{"formula": "La4Sb3Bi", "sg": "I4/mmm", "xc": "MACE-MPA-0 (machine-learned potential)", "volume [Å³ per atom]": 35.8}
{"formula": "Ti2SnS2SeTe3", "sg": "P1", "xc": "r2SCAN+D3(BJ)", "volume [Å³ per atom]": 25.8}
{"formula": "NiPdPt2Sn2", "sg": "Pm", "xc": "r²SCAN", "volume [Å³ per atom]": 16.8}
{"formula": "CrRu3", "sg": "Pmmn", "xc": "r²SCAN", "volume [Å³ per atom]": 13.0}
{"formula": "ordered CdSe0.5Te0.5", "sg": "Pmc21", "xc": "MACE-MPA-0 (machine-learned potential)", "volume [Å³ per atom]": 33.3}
{"formula": "HfAgGe2", "sg": "P4/nmm", "xc": "r2SCAN+rVV10", "volume [Å³ per atom]": 17.5}
{"formula": "CuAgSi4P6", "sg": "Cm", "xc": "r2SCANh", "volume [Å³ per atom]": 18.6}
{"formula": "ordered Hf0.5Zr0.5Cl2Br2", "sg": "P2", "xc": "r2SCAN+D3(BJ)", "volume [Å³ per atom]": 30.1}
{"formula": "Cu4InSn2Bi", "sg": "Pmm2", "xc": "HSE06", "volume [Å³ per atom]": 19.5}
{"formula": "Ti3Pd4", "sg": "I4/mmm", "xc": "r²SCAN", "volume [Å³ per atom]": 15.5}
{"formula": "BaAlAs2O8", "sg": "P-3m1", "xc": "r²SCAN", "volume [Å³ per atom]": 14.8}
{"formula": "ordered HfSb0.5As0.25P0.25", "sg": "P-3m1", "xc": "GGA-PBEsol", "volume [Å³ per atom]": 20.5}
{"formula": "InSiTe3", "sg": "P-31m", "xc": "HSE06+D3", "volume [Å³ per atom]": 31.4}
{"formula": "HfNi3Ge2", "sg": "P63/mmc", "xc": "SevenNet-0 (machine-learned potential)", "volume [Å³ per atom]": 13.6}
{"formula": "Sr3Zn6Ga3PbGe2", "sg": "Fmm2", "xc": "PET-OMAD-S (machine-learned potential)", "volume [Å³ per atom]": 20.6}
{"formula": "Sc2AgCd", "sg": "Pmma", "xc": "r²SCAN", "volume [Å³ per atom]": 20.9}